B2GP-PLYP-D3(BJ)//ωB97X-D3(BJ) predicts that the gas-phase electron-impact dissociative ionization SbClBr₂ + e⁻ → Cl⁺ + SbBr₂ + 2e⁻ (remark: not checked against measurements) has a thermochemical threshold energy at 0 K of 16.14 eV.
PBE0-D3(BJ)//ωB97X-D3(BJ) gives I atom loss from gaseous ZrCl₂I to form ZrCl₂ (remark: not checked against measurements) a bond dissociation energy at 0 K of 3.77 eV.
r²SCAN + T-matrix and Boltzmann transport gives Ga on In's site in zinc-blende InAs (space group F-43m) (neutral) (remark: this method missed its lab check; the host's gap nearly or wholly closes in this functional) a lattice thermal conductivity at 300 K (1e17 defects/cm³) of 24.2 W/(m K), a lattice thermal conductivity at 300 K (1e18 defects/cm³) of 24.1 W/(m K), a lattice thermal conductivity at 300 K (1e19 defects/cm³) of 23.5 W/(m K), a lattice thermal conductivity at 300 K (1e20 defects/cm³) of 19.9 W/(m K) and a lattice thermal conductivity at 300 K (1e21 defects/cm³) of 11.4 W/(m K).
r²SCAN gives C on Si's site next to interstitial Li in alpha-quartz SiO2 (space group P3221) (charge +1, C2 symmetry, local vibrational mode: the highest of 3, in a phonon gap) (remark: its lab check passed, but had no case like this) a harmonic wavenumber of 984 cm-1 and a harmonic wavenumber (¹³C in place of ¹²C at the defect's C) of 968 cm-1.
ωB97M-V//ωB97X-D3(BJ) predicts that anion dissociation (GaCl₂(NH₂)⁻ → GaCl(NH₂) + Cl⁻, gas phase) (remark: not checked against measurements) has a dissociation energy at 0 K of 1.90 eV.
ωB97M-V/C-PCM//B3LYP-D4 predicts that aqueous Si-Ge oxidation by CH3CO3H (SiGe cluster model: SiH(GeH₃)(SiH₃)-GeH₃) (3 further explicit waters, etchant at 1 mol/L, one-step oxidation) (remark: this method missed its lab check; the change with temperature is unreliable; ωB97M-V's barriers for Ge and SiGe are far above those from measured etch rates) has a log10 of the Eyring rate per bond in s⁻¹ (80 °C, 1 mol/L of etchant) of -8.6.
HSE06 (relaxed in HSE06) predicts that a single H atom trapped in an O vacancy in low-density amorphous InGaZnO₄ (5.53 g cm⁻³) (Fermi level at the conduction band minimum, against ½O2 and ½H2) (remark: a learned potential made the glass; not checked against measurements) has a standard deviation over sites of the formation energy (charge +1) of 0.39 eV.
rev-vdW-DF2 on r²SCAN+rVV10 geometries predicts that one Sb atom on a free-standing pristine WS₂ monolayer with the trigonal prismatic 1H structure (remark: the same calculation in r2SCAN+rVV10 missed its lab check) has a binding energy (at its deepest site, against the free atom, positive if bound) of 0.28 eV and an energy relative to the free atom (at the transition state for passing through) of 7.41 eV.
r²SCAN on HSE06 geometries predicts that substitutional Mg on the Si site next to substitutional O on the N site in beta-silicon nitride (charge +1, spin 1, on the N site with 3 Si at a mean 1.74 Å, about C1 symmetry, nucleus: Si with 4 N at 1.71 to 1.74 Å, 4.12 Å from the atom with the most spin) has a net spin on the atom (in its Voronoi cell) of -0.004 electrons.
r²SCAN+rVV10 predicts that the reaction GeH2(g) + Cl* → GeH2Cl* (insertion in a surface bond) at a surface Ge atom on Ge(111):Cl (1.25 nm² cell) (remark: other bonds change too; the saddle may be that of another motion) has a zero-point correction to the activation barrier (from the adsorbed state) of -0.03 eV and a zero-point correction to the transition-state energy (relative to the separated reactants) of 0.11 eV.
transition-state theory on r²SCAN+rVV10 predicts that an W monomer on W(100) (remark: this method missed its lab check on barriers; probably depends on the cell's size; the slab's magnetism may be an artefact) has a rate per path of hopping in the easiest direction (25 °C) of 4.6e-21 s⁻¹, a rate per path of hopping in the easiest direction (100 °C) of 1.8e-14 s⁻¹, a rate per path of hopping in the easiest direction (250 °C) of 5.7e-07 s⁻¹ and a rate per path of hopping in the easiest direction (400 °C) of 0.0082 s⁻¹.
r²SCAN on r²SCAN+rVV10 geometries gives an O atom (in ClMoO2; bonded to Mo, and to Ti of the surface) of the adsorbed product of the step O-H* + MoO2Cl2 → O-MoO2Cl* + HCl on hydroxyl-covered anatase TiO₂(001) with a terminal OH density of 4.7 × 10¹⁴ cm⁻² (coverage 0.78 per nm²) (remark: the real surface's full reconstruction is left out; the product may have lower forms) a Bader charge of O (ground state) of -0.99 e, a Bader charge of O (with the core hole, counting its charge) of -0.66 e and an adsorbate's gain of Bader electrons with the core hole (which overstates the charge transfer) of 0.41.